When the Pt₂BaAs₂ (100) surface (space group I4/mmm, #139) (4.5 Å thick film) is calculated with vdW-DF3-opt2, the calculated energy gap is 0.00 eV.
We ran HSE06 on neutral Oᵢ in YSO (space group Cmce, #64) (vs. pure elements, 36 atoms/cell) and found that its E_form is -0.67 eV.
We ran SevenNet-0 (machine-learned potential) on Cl_S in Cd₃STe₂ (space group Imm2, #44) (1/5 substitution) and found that its substitution energy is -0.61 eV.
We ran r2SCAN on NbCrGaC (space group P63mc) and found that its single-crystal elastic constant C33 is 288.1 GPa, its single-crystal elastic constant C44 is 140.2 GPa, its ν_VRH is 0.264, its longitudinal sound velocity v_l (polycrystalline) is 6.631 km s⁻¹, its polycrystalline shear wave velocity is 3.754 km s⁻¹ and its Debye temperature from elastic constants is 532.2 K.
We ran PBEsol+SOC on the (11-20) surface of NaCeSe2 (space group R-3m) (12.7 Å film) (remark: doubtful: differences from other cells or methods may come from unequal k-meshes, smearings or other settings) and found that its net magnetization is 0.24 μB per atom.
We ran r2SCAN on the PtRbCsC₂ (11-20) surface (space group P3m1, #156) (11.0 Å thick film) and found that its calculated smallest direct gap is 1.131 eV.
We ran r2SCAN on Zn substituting for Mn in Mn (space group Fm-3m) (1 in 27) and found that its lattice parameter along the a axis is 3.482 Å, its average bond length at the dopant site (12 nearest neighbors) is 2.536 Å and its volume change per atom is 1.004 %.
We ran LDA on As_P (site 4 of 4) in GaIn₂P₃ (space group Pmm2, #25) (1/12 substitution) (remark: doubtful: it includes the strain energy of another functional's geometry) and found that its substitution energy is 0.14 eV.
When the CrCdTlCl₆ (11-20) surface (space group P312, #149) (13.0 Å thick film) is calculated with HSE12, the highest spin magnetic moment among all atomic sites is 2.888 Bohr magnetons.
When a neutral H interstitial in MgRhNiIn (space group F-43m) (32-atom cell) is calculated with HSE06 (remark: doubtful), the average DOS within approximately ±0.4 eV of the Fermi level is 0.332 states/eV per atom.
We ran PBEsol on Hf5ZrC3N3 (space group Amm2) and found that its average DOS within approximately ±0.4 eV of the Fermi level is 0.226 states/eV per atom.
When a neutral Li interstitial in AmCl3 (space group P63/m) (24-atom cell) is calculated with PBEsol+U (remark: doubtful), the average DOS within approximately ±0.4 eV of the Fermi level is 0.327 states/eV per atom and the spin polarization near the Fermi level is 100 %.
When Zn_Si (site 1 of 3) in open-framework silicon (Si24) (1/60 substitution) is calculated with PBEsol (remark: doubtful), the substitution energy is 1.89 eV.
We ran HSE06 on neutral v_N (next to 1 Al, 2 Ga and 1 In) in Al₂Ga₃InN₆ (space group P2, #3) (24 atoms per supercell) and found that its calculated widest band gap in the vicinity of the Fermi level is 2.147 eV and its calculated gap between the highest occupied and lowest unoccupied levels is 0.000 eV.
When Al₂CuTi (space group P4/mmm, #123) is calculated with mTASK (remark: doubtful: the average over energy may be far from the value at the Fermi level itself, and can even change the other way), the average DOS within approximately ±0.4 eV of the Fermi level is 0.405 states/eV per atom.
When W3Mo2S7Se3 (space group Cm) is calculated with rVV10 (remark: without LO-TO splitting), the highest optical phonon frequency at Γ is 413 cm-1.
We ran r2SCAN+rVV10 on Al substituting for Mo (site 4 of 4) in Mo4Se3Te5 (space group Pm) (25% Al) and found that its lattice parameter along the a axis is 6.222 Å, its length of lattice vector b is 3.487 Å, its lattice constant c is 14.05 Å, its average bond length at the dopant site (6 nearest neighbors) is 2.678 Å and its volume change per atom is 6.487 %.
We ran PBEsol on a (110) film of AlCo₂Ir (≈7 Å thick, Al → Ag substitution at the outermost Al sites) and found that its workfunction is 5.03 eV.
When AgPd₂Sc₂ (space group P4/mbm, #127) is calculated with PET-OMAD-S (machine-learned potential), the formation enthalpy is -0.71 eV atom⁻¹.
We ran PBEsol on the ZnRh₂Ge (110) surface (space group Fm-3m, #225) (8.4 Å thick film) and found that its average DOS within approximately ±0.2 eV of the Fermi level is 0.511 states/eV per atom.
We ran HSE06 on Pt_Ni in D019 InNi₃ (1/18 substitution) (remark: doubtful: the cells may differ in a second way, such as a distortion that only some of them made, so their differences needn't come from the stated change) and found that its average DOS within approximately ±0.4 eV of the Fermi level is 0.273 states/eV per atom, its spin polarization near the Fermi level is -13.11 %, its total magnetic moment per cell is 12.04 Bohr magnetons and its highest spin magnetic moment among all atomic sites is 0.908 Bohr magnetons.
We ran SCAN+rVV10 on the Pb₅S₄Se (100) surface (space group I4/m, #87) (9.4 Å thick film) and found that its calculated energy gap is 1.28 eV.
When a neutral Rb vacancy in RbPt2Se3 (space group R-3m) (24-atom cell, from the pure elements) is calculated with r2SCAN, the E_form is 3.21 eV.
When neutral Hᵢ in AlGa₅P₃As₃ (space group P3m1, #156) (36 atoms per supercell) is calculated with LDA, the calculated widest band gap in the vicinity of the Fermi level is 0.739 eV and the calculated gap between the highest occupied and lowest unoccupied levels is 0.000 eV.
We ran HSE06 on Li substituting for Zn in Sc2Rh4ZnSn (space group R-3m) (1 in 4) and found that its average DOS within approximately ±0.4 eV of the Fermi level is 0.148 states/eV per atom.
We ran PBEsol on PdKCsH₂ (space group I4mm, #107) and found that its electron effective mass is 0.36 mₑ.
We ran LDA on neutral Bᵢ in Ga₇Cu₂Y₃ (space group R-3m, #166) (vs. pure elements, 48 atoms/cell) (remark: doubtful: it includes the strain energy of another functional's geometry) and found that its E_form is 1.88 eV.
We ran PBEsol on Pb₆SeS₅ (space group P-62m, #189) and found that its bulk modulus B_0 is 57 GPa.
When SrGaAlSe4 (space group P4/nbm) is calculated with TASK, the electron effective mass is 0.33 mₑ.
When the Pt₃Co (11-20) surface (space group R-3m, #166) (8.2 Å thick film) is calculated with HSE12s, the calculated energy gap is 0.00 eV.
When C15 Co₂Ti (space group Fd-3m, #227) is calculated with r2SCAN+SOC, the average DOS within approximately ±0.4 eV of the Fermi level is 1.325 states/eV per atom.
When the Sn₄CaSe₆ (100) surface (space group Cmm2, #35) (8.7 Å thick film) is calculated with PBEsol, the workfunction is 4.86 eV.